DFT results

Calculations on tetragonal O<sub>4</sub>VY (No. 141) with DFT-LDA yield an enthalpy of formation of -3.38 eV/atom.

Calculations on tetragonal MgPt<sub>2</sub>Sc<sub>3</sub> (No. 123) with HSE yield an enthalpy of formation of -0.97 eV/atom.

Calculations on hexagonal BO<sub>3</sub>SbSr<sub>3</sub> (No. 194) with DFT-LDA (remark: doubtful: it includes the strain energy of another functional's geometry) yield an enthalpy of formation of -2.61 eV/atom.

With HSE, we obtain for cubic NiRhZnZr (No. 216) an enthalpy of formation of -0.63 eV/atom.

With rVV10, we obtain for rhombohedral S<sub>3</sub>Sb<sub>2</sub>Sc<sub>2</sub>Te<sub>3</sub> (No. 166) an enthalpy of formation of -0.97 eV/atom.

With rVV10, we obtain for tetragonal SiYZn (No. 109) an enthalpy of formation of -0.58 eV/atom.

With WC, we obtain for tetragonal NiRu<sub>5</sub>Ti (No. 123) (remark: doubtful: it includes the strain energy of another functional's geometry) an enthalpy of formation of 0.25 eV/atom.

Calculations on rhombohedral Cd<sub>3</sub>Hg<sub>2</sub>Te<sub>5</sub> (No. 160) with PET-MAD-S 1.6+D3(BJ) (machine-learned potential) yield an enthalpy of formation of -0.40 eV/atom.

With SevenNet-l3i5 (machine-learned potential), we obtain for tetragonal CdFe<sub>2</sub>PSi (No. 107) an enthalpy of formation of -0.24 eV/atom.

Calculations on trigonal KRbSSe (No. 156) with HSE yield an enthalpy of formation of -1.01 eV/atom.

Calculations on monoclinic MgPb<sub>2</sub>Se<sub>4</sub>Sn (No. 12) with mBEEF (remark: doubtful: it includes the strain energy of another functional's geometry) yield an enthalpy of formation of -0.64 eV/atom.

Calculations on orthorhombic BIn<sub>3</sub>P<sub>4</sub> (No. 25) with BEEF-vdW (remark: doubtful: it includes the strain energy of another functional's geometry) yield an enthalpy of formation of -0.05 eV/atom.

Calculations on monoclinic GeH<sub>3</sub>Na (No. 11) with PET-MAD-S 1.6 (machine-learned potential) yield an enthalpy of formation of -0.05 eV/atom.

Calculations on TaWNbRu (F-43m) with PET-OMAD-S (machine-learned potential) yield an enthalpy of formation of -0.10 eV/atom.

With GGA-PBEsol, we obtain for tetragonal Al<sub>3</sub>AsP<sub>2</sub> (No. 115) an enthalpy of formation of -0.52 eV/atom.

With rev-vdW-DF2, we obtain for monoclinic Hf<sub>2</sub>S<sub>8</sub>SnZr (No. 12) (remark: doubtful: it includes the strain energy of another functional's geometry) an enthalpy of formation of -1.38 eV/atom.

With OFR2, we obtain for cubic Ba<sub>6</sub>HfO<sub>8</sub> (No. 225) an enthalpy of formation of -2.89 eV/atom.

With r2SCAN+SOC, we obtain for hexagonal N<sub>6</sub>Ta<sub>4</sub>TiV (No. 174) an enthalpy of formation of -1.39 eV/atom.

Calculations on cubic Li<sub>2</sub>SbTl (No. 225) with GGA-PBEsol yield an enthalpy of formation of -0.44 eV/atom.

With PBEsol+D3(BJ), we obtain for orthorhombic BiGaIn<sub>5</sub>P<sub>5</sub> (No. 25) (remark: doubtful: it includes the strain energy of another functional's geometry) an enthalpy of formation of -0.07 eV/atom.

With HSE, we obtain for tetragonal AsBe<sub>2</sub>Li<sub>2</sub>P (No. 99) an enthalpy of formation of -0.62 eV/atom.

Calculations on orthorhombic Ga<sub>5</sub>Sb<sub>3</sub>Te<sub>3</sub> (No. 25) with rMS-RPBEl yield an enthalpy of formation of -0.21 eV/atom.

With AM05, we obtain for monoclinic KRbSe<sub>4</sub>SrZn<sub>2</sub> (No. 8) (remark: doubtful: it includes the strain energy of another functional's geometry) an enthalpy of formation of -1.15 eV/atom.

With r2SCAN+D3(BJ)-ATM, we obtain for orthorhombic Ca<sub>2</sub>S<sub>4</sub>Th (No. 65) an enthalpy of formation of -2.39 eV/atom.

Calculations on rhombohedral Al<sub>3</sub>CoTa<sub>2</sub> (No. 166) with r2SCAN+rVV10 yield an enthalpy of formation of -0.42 eV/atom.

With SCAN, we obtain for monoclinic CsKO<sub>2</sub> (No. 15) an enthalpy of formation of -1.20 eV/atom.

With HSE, we obtain for AlTlBi2 (I-42d) an enthalpy of formation of 0.07 eV/atom.

Calculations on orthorhombic CuPdSc (No. 63) with PET-OMat-S (machine-learned potential) yield an enthalpy of formation of -0.59 eV/atom.

Calculations on Cu2IrAg (Pmmm) with MACE-MPA-0 (machine-learned potential) yield an enthalpy of formation of 0.19 eV/atom.

Calculations on InGa4As4Bi (Imm2) with r²SCAN yield an enthalpy of formation of -0.31 eV/atom.

With HSE06+D3(BJ), we obtain for trigonal AsGaSeSi (No. 156) an enthalpy of formation of -0.35 eV/atom.

With DFT-LDA, we obtain for orthorhombic AgLiPd<sub>2</sub>Ti<sub>2</sub> (No. 38) an enthalpy of formation of -0.34 eV/atom.